Computed values

crystal & symmetry & case & functional & remark & result \\
\hline
germanium (Ge) & - & Pt on a lattice site, at the measured lattice, charge +1, spin 1/2, about C3v symmetry, nucleus: Pt with 4 Ge at 2.41 Å, part of the defect and with the most spin & r2SCAN on HSE06 geometries & sensitive to the k-mesh & atomic spin population (Voronoi partitioning) 0.231 electrons \\
α-cristobalite SiO$_2$(101) with 4.9 Q³ silanols/nm² & - & N atom (in C4H13N2OSi; bonded to 2 C and Si; one of 2 alike) of the adsorbed product of the step O-SiH(NMe2)2* + H2O2 → O-Si(NMe2)2(OH)* + H2O (earlier: SiH(NMe2)3 binds at O-H and loses NMe2 as HNMe2), areal coverage of 0.61 per square nanometer & PBEsol ΔSCF on r2SCAN+rVV10 geometries & not checked against measurements; the product may have lower forms & shift in nitrogen 1s binding energy from that of nitrogen bonded to 2 C and Si in tris(dimethylamino)silane vapour 0.51 eV \\
Si(CH3)3(OCH(CH2N(CH3)2)(CH3)) adsorbed on Cu(111) & - & - & detailed balance with unit sticking on optB88-vdW//rev-vdW-DF2 & the same calculation in rev-vdW-DF2 missed its lab check on binding energies & log10 of the desorption rate constant in s⁻¹ at 200 °C 7.1; log10 of the desorption rate constant in s⁻¹ at 300 °C 9.0; log10 of the desorption rate constant in s⁻¹ at 400 °C 10.4 \\
C & Fd-3m & Sn on C's site next to interstitial H, net spin 0 μB at charge +1 and 1 μB at charge 0 & DD-r2SCAN & the pair isn't bound at some charges & total mass-weighted distortion ΔQ (+1/0) 2.17 amu^½ Å; largest shift in atomic position between the relaxed +1 and 0 charge states 0.78 Å \\
H atom transfer from adsorbed CH$_3$CHCH$_2$ to the Al-terminated NiAl(100) surface, leaving CH$_3$CHCH* & - & - & r2SCAN+rVV10//rev-vdW-DF2 & the same calculation in rev-vdW-DF2 missed its lab check & barrier height from the adsorbed reactant to the transition state 1.26 eV; transition-state energy referenced to the vapour-phase reactant -0.55 eV \\
CF$_3$CO* dissociation to CCF$_3$* + O* on O/Ir(111) with an initial coverage of 5.8 O atoms/nm² & - & surface cell area 1.03 nm² & harmonic transition-state theory on r2SCAN+rVV10//rev-vdW-DF2 & the same calculation in rev-vdW-DF2 missed its lab check on clean surfaces' barriers; the barrier may be too high, as the path starts above the reactants' lowest state & log10 k$_f$(200 °C) in s⁻¹ -7.6; log10 k$_f$(300 °C) in s⁻¹ -4.0; log10 k$_f$(400 °C) in s⁻¹ -1.5; common logarithm of the rate constant of the back reaction in s⁻¹ per site, at 300 °C and unit coverages -3.2 \\
ferroelectric orthorhombic hafnium(IV) oxide & - & Zr-for-Hf substitution, charge -1, spin 1/2, about C1 symmetry, nucleus: O with 2 Hf at 2.02 to 2.07 Å and 1 Zr at 2.16 Å, 2.16 Å from the atom with the most spin & r2SCAN on HSE06 geometries & the electron may be partly the host's own & electric quadrupole interaction constant eQV_zz/h of O-17 1.31 MHz; atomic spin population (Voronoi partitioning) 0.035 electrons \\
Te-site-doped ZnTe (F-43m) with 2.8×10²⁰ Br atoms per cm³ (1.56% of that sublattice) & - & periodically repeated neutral impurity, at the pure host's r2SCAN+rVV10 lattice constants, SOC not included & TASK on r2SCAN geometries & the same calculation in HSE06 missed its lab check & calculated change in the gap between the host-like VBM and CBM on doping -0.133 eV \\
4H-carborundum & P6$_3$mc & Mg–S defect pair (Mg$_\text{Si}$–S$_\text{C}$), 4H polytype, charge +1, C3v symmetry, local vibrational mode: the 2nd highest of 2, mostly of atoms other than the defect's Mg, in a phonon gap & r²SCAN & its lab check passed, but had no case like this; a nearby empty level may soften the modes too much & ¹²C→¹³C isotope shift of the harmonic frequency for one C atom 2.07 Å from the defect's Mg -12.7 cm⁻¹ \\
wet-etch cleavage of the Si-C bond of SiF$_3$-CF$_3$ by F⁻ in water (cluster stand-in for an as-deposited or plasma-exposed low-k film) & - & 3 additional explicit H₂O, etchant at 1 mol L⁻¹, associative reaction path & r2SCAN-D4/SMD//B3LYP-D4 & this method missed its lab check; the change with temperature is unreliable & log10 of the Eyring rate constant per bond (s⁻¹) at 80 °C and 1 M etchant -3.9 \\
NH$_2$ adsorbed on the (10-15) surface of ruthenium precovered with 0.6 p-cymene per nm² & - & 1.69 nm² cell, cymene: p-cymene & RPBE//rev-vdW-DF2 & the same calculation in rev-vdW-DF2 missed its lab check on clean surfaces; the search may have missed a lower arrangement of the layer & formation energy with NH$_3$(g) and H$_2$(g) as reference states -0.72 eV \\
(110) surface of aluminum, initially bare, with 26.7 fluorine atoms added per square nanometer & - & recoil ejection of F from the surface, 0.90 nm² slab at 0 K, outermost F with 2 bonds to substrate Al, launched at 9.202 eV along the outward normal, single run & r2SCAN molecular dynamics & - & PE gain (t = 5.72 fs) 1.38 eV; PE gain (t = 12.21 fs) 3.51 eV; PE gain (t = 18.61 fs) 4.90 eV; PE gain (t = 27.78 fs) 6.10 eV; PE gain (t = 38.74 fs) 6.84 eV; PE gain (t = 49.13 fs) 7.18 eV \\
substitutional Sc at the Mo site 1.7 Å below the Si-terminated (10-11) surface of hexagonal MoSi$_2$ & - & - & r2SCAN+rVV10 on rescaled rev-vdW-DF2 geometries & the same calculation in rev-vdW-DF2 missed its lab check on pure metals & Sc-for-Mo substitution energy vs. solid scandium and molybdenum -0.33 eV; ΔE$_{seg}$ (this site minus the equivalent site at 4.6 Å depth) -1.00 eV \\
wurtzite GaN & P63mc & Fe on Ga's site next to interstitial F, charge -1, spin 5/2, about Cs symmetry, nucleus: N with 3 Ga at 1.88 to 1.96 Å and 1 Fe at 2.06 Å, 2.06 Å from the atom with the most spin & PBEsol on HSE06 geometries & - & isotropic hyperfine parameter A$_{iso}$ of ¹⁴N 6.47 MHz; dipolar hyperfine coupling T of ¹⁴N (A∥ = A$_{iso}$ + 2T) 1.37 MHz; quadrupolar coupling constant C$_Q$ for nitrogen-14 -0.86 MHz; atomic spin population (Voronoi partitioning) 0.192 electrons \\
nitrogen vacancy near the Si$_3$N$_4$/Si(111) interface & - & a-Si$_3$N$_4$ side, 4.5 Å from interface 1, site with 3 Si nearest neighbors & TASK & one site in one model; shallow levels aren't counted & equilibrium charge state for any Fermi level position in the Si gap -1 e \\
a-Ga-Zn-O (cation ratio Ga:Zn = 5:1) & - & O atom (bonded to 3 Ga; 3.57 Å from the defect) at an O vacancy (charge 0; the missing O was bonded to 1 Ga and 2 Zn; nearest metals Ga at 1.5 Å, Zn at 1.6 Å, Zn at 2.5 Å, Ga at 3.2 Å and Ga at 3.5 Å) & LAK on r2SCAN geometries & such values missed their lab check; a learned potential made the glass & nuclear quadrupole coupling constant C_Q of ¹⁷O 5.24 MHz \\
bare Pt(111) & - & Mo atom (in Cl3MoO; bonded to O and 3 Cl, and to Pt of the surface) of the adsorbed product of the step MoOCl4 → MoOCl3* + Cl*, coverage 0.94 per nm² & r2SCAN on r2SCAN+rVV10 geometries & the program warned about the relaxation's electronic state; the product may have lower forms & initial-state Bader charge of Mo (no core hole) 2.01 e; Bader charge on Mo in the core-hole state, including the charge of the hole 1.59 e; Mo atomic spin moment (ground state) 0.73 μB; local spin moment m$_s$(Mo) with the core hole present 0.00 μB; change in adsorbate Bader electron population from the ground state to the core-hole state (overestimates electron transfer) 1.11 \\
sapphire (aluminum(III) oxide) & - & Au-for-Al substitution, net spin moment: 1 μB for charge +1, 2 μB for charge 0 & DD-r2SCAN & - & (+/0) charge transition level above the VBM 3.23 eV; donor ionization energy (+/0) 6.92 eV \\
cubic boron monoarsenide & F-43m & Ti-for-B substitution, ground-state configuration in each charge state & DD-r2SCAN & not checked against measurements & principal value of the isotropic elastic dipole tensor, P, for q = -1 and E$_F$ = E$_{VBM}$ (positive = expansive) 18.8 eV \\
substitutional Si on the Cu site in amorphous Cu$_{50}$Zr$_{50}$ & - & site-averaged & PBEsol on r2SCAN geometries & not checked against measurements; a learned potential made the glass; only 1 site gave a value; sites were chosen for an easy hop of the host's atom & binding energy of the solute–V_Cu pair at neighbouring sites (positive = bound) -0.08 eV; activation barrier for a jump into an adjacent vacant Cu site 0.05 eV \\
amorphous SiO2 between Mo(110) electrodes with 1.8 more O per nm² & - & Si atom (bonded to 3 O at 1.65 to 1.71 Å and 1 C at 1.84 Å; bonded to the added C; 3.0 Å into the amorphous SiO2 from the electrode's outer plane) at C on O's site (1.4 Å outside the electrode's outer plane) in a stack & PBEsol ΔSCF on r2SCAN geometries & atoms' shifts narrowly missed their lab check; one small model of the interface; the stack has a lower, rebuilt form; the shift's zero is unsure by a few tenths of an eV; the frozen core made Si's shifts 12% too large in test molecules & Si 2p core-level shift relative to the mean binding energy 3 to 5.5 Å from the metal in defect-free amorphous SiO$_2$ -1.57 eV; initial-state component of the Si 2p CLS vs. the mean line in defect-free a-SiO$_2$ at 3–5.5 Å from the metal -0.54 eV; Si 2p core-level shift due to final-state effects, taking as reference the mean line 3 to 5.5 Å from the metal in the defect-free amorphous SiO$_2$ layer -1.03 eV \\
the aqueous cleavage of the Si-C bond of SiF3-CH2OH (a cluster model of a low-k film, as made or after a plasma) by HF2⁻ & - & 3 further explicit waters, etchant at 1 mol/L, associative path & PBE0-D3(BJ)/SMD//B3LYP-D4 & this method missed its lab check & effective activation Gibbs energy at 25 °C (maximum rise above the lowest preceding minimum, reactants included) 112.5 kJ mol⁻¹; log10 of the Eyring rate constant per bond (s⁻¹) at 25 °C and 1 M etchant -6.9 \\
tetragonal barium metatitanate & P4mm & K-for-Ba substitution & HSE & the perfect host is probably unstable at 0 K; the host's gap is unsure; not checked against measurements & (+/−) charge transition level above the VBM 0.56 eV; (+/−) charge transition level below the CBM 2.78 eV \\
uncovered (111) face of rhodium & - & band of the symmetric Ru-C stretch of CH bonded to two C and Ru (one mode per cell) at the reacting site after the step RuCp2 → Ru(C5H5)* + C5H5*, cell area 1.0 nm² & rev-vdW-DF2 & such values missed their lab check in r2SCAN+rVV10; the product may have lower forms & ω$_{harm}$ 310 cm⁻¹ \\